Simulation summary

Al1 Co1 Li1 V1 in F-43m, no. 216 by HSE06 -> lowest q = 0 optical phonon frequency ν_opt (minus sign if imaginary) 230.1 1/cm
diindium trisulfide in Fddd, no. 70 by PBEsol -> lowest q = 0 optical phonon frequency ν_opt (minus sign if imaginary) 42.94 1/cm